Computed values

Task: estimate the DD-RSH-CAM result for rhenium on the tungsten site (Re_W) in tetragonal barium tungstate (1 out of 4) (remark: doubtful).
Answer: computed widest gap in the density of states around EF 3.859 eV

Task: estimate the GGA-PBEsol result for orthorhombic Zn6Cu5 (010) (Immm) (9.4 Å thin film) (remark: doubtful).
Answer: DOS within ~0.2 eV of EF 0.307 states/eV per atom

Task: estimate the vdW-DF3-opt1 result for monoclinic BiGa2In6 (100) (C2/m) (9.6 Å thin film) (remark: doubtful).
Answer: DOS within ~0.2 eV of EF 0.417 states/eV per atom

Task: estimate the AM05 result for a neutral O interstitial in K3NiO2 (P42/mnm) (24-atom cell).
Answer: net spin magnetic moment per cell 6 Bohr magnetons and maximum spin magnetic moment on a single atom 1.330 Bohr magnetons

Task: estimate the PET-OMAD-S (machine-learned potential) result for a neutral zinc vacancy defect (Vac_Zn) (site 3 of 3) in orthorhombic AlZn2Rh3 (Cmmm) (36-atom supercell, elemental reference states).
Answer: energy of formation 2.78 eV

Q: What does HSE give for tetragonal RuTaZr (100) (I4mm) (11.1 Å thin film)?
A: The computed band gap Eg is 0.00 eV.

Task: estimate the MACE-MPA-0 (machine-learned potential) result for tetragonal AlHf4P (100) (I422) (13.1 Å thin film).
Answer: surface energy 2.04 J m⁻²

Q: What does HSE06+D3 give for a sheet of InGaTe2 (P-3m1) (2 layers)?
A: The computed direct band gap is 1.655 eV.

Task: estimate the GGA-PBEsol result for rhombohedral InBP2 (11-20) (R3m) (5.4 Å thin film).
Answer: DOS within ~0.2 eV of EF 0.303 states/eV per atom

Q: What does TM give for a neutral lanthanum vacancy defect (Vac_La) in tetragonal YLa2MgN (P4/mmm) (30-atom supercell, elemental reference states) (remark: doubtful: it includes the strain energy of another functional's geometry)?
A: The energy of formation is 2.57 eV.

Q: What does r²SCAN give for a neutral rhodium vacancy defect (Vac_Rh) in tetragonal Ga3NiRh2 (P4/mmm) (periodic cell with 24 atoms)?
A: The DOS within ~0.4 eV of EF is 0.417 states/eV per atom.

Q: What does PET-MAD-S 1.6 (machine-learned potential) give for orthorhombic GaIn3As4 (Amm2)?
A: The atomic volume is 28.4 Å³/atom.